DFT (PBEsol) predicts that Co at the Σ13 (510) symmetric tilt grain boundary about [001] in fcc Cu (one segregated atom for every 0.98 nm² of boundary) (remark: the same calculation in r2SCAN missed its lab check) has a segregation energy from a substitutional site in bulk Cu (negative if bound) (most stable site) of 0.21 eV.